crystal & symmetry & method & result \\
\hline
Be26PdS27 & F-43m & DFT-r2SCAN & V/N 15 Å³ per atom \\
PbC2O6 & I-42d, #122 & DFT-r2SCAN & bulk modulus B0 13 GPa \\